When Mn2BiSe (space group C2/m) is calculated with LDA, the N(E) within ~0.4 eV of E_F is 0.622 states/eV per atom, the degree of spin polarisation around E_F is -39.30 % and the largest local spin magnetic moment μ_spin is 4.319 Bohr magnetons.
When RbKAlF₅ (space group Pmmm, #47) is calculated with PBEsol, the E_f is -3.26 eV/atom.
We ran PBEsol on Cs₂AuBr (space group Cmcm, #63) and found that its hole effective mass m_h* harmonically averaged over directions is 0.466 mₑ, its shear modulus (VRH average) is 5.94 GPa, its E_VRH is 15.20 GPa, its Poisson's ratio from the Hill-averaged bulk and shear moduli is 0.279 and its longitudinal sound velocity v_l (polycrystalline) is 1.918 km s⁻¹.
We ran LDA on Ta₂AgAl (space group I4/mmm, #139) and found that its calculated electronic band gap is 0.00 eV.
We ran r2SCAN on weberite-type La₃TaO₇ (space group Cmcm, #63) and found that its lowest q = 0 optical phonon frequency ν_opt (minus sign if imaginary) is -31.68 cm-1, its mean clamped-ion dielectric constant is 4.477 and its directionally averaged long-wavelength refractive index is 2.116.
We ran rVV10 on SnBrI₃ (space group P2₁, #4) and found that its cell volume per atom is 42.8 Å3/atom.
When Zr₂Zn₃Ge (space group Pmm2, #25) is calculated with SevenNet-0 (machine-learned potential), the E_f is -0.39 eV/atom.
When AgCuIn₂Te₄ (space group I4̄, #82) (at 4 GPa) is calculated with PBE0 (remark: without LO-TO splitting), the maximum zone-center phonon frequency (no LO-TO splitting) is 195 cm-1.
We ran rSCAN on MoAu (space group Pmmn) and found that its N(E) within ~0.2 eV of E_F is 0.602 states/eV per atom and its mean magnitude of the group velocity on the Fermi surface is 4.680 10⁵ m/s.
We ran PET-MAD-S 1.6 (machine-learned potential) on AuAlSe2 (space group I-42d) and found that its cell volume per atom is 24.1 Å3/atom.
We ran TM on NaK2I3 (space group I4/mmm) and found that its effective mass of electrons is 0.32 mₑ.
When CaNi₃Al₂ (space group P6/mmm, #191) is calculated with r2SCAN, the cell volume per atom is 14.9 Å3/atom.